DFT results

formula  case  functional  remark  O 1s chemical shift in binding energy, referenced to the average of all O sites in the defect-free film [eV]
reduced-density amorphous InGaZnO$_{4}$ (ρ = 5.53 g cm⁻³)  O atom (neighbours Ga at 1.80 Å (which has 3 O), Ga at 1.96 Å (4 O), Zn at 2.13 Å (5 O); 2.98 Å from the defect) at an O vacancy holding one H (charge -1; as H on metal; the missing O was bonded to 2 In, 1 Ga and 1 Zn; nearest metals Zn at 1.9 Å, Ga at 2.0 Å, In at 2.6 Å, In at 2.8 Å and Ga at 3.2 Å)  r2SCAN ΔSCF  not checked against measurements; a learned potential made the glass; metals trap two of the electrons, and in HSE06 such forms are almost never as stable as charge +1; without the cell's charged background, about 0.2 eV higher per unit of positive charge  -0.30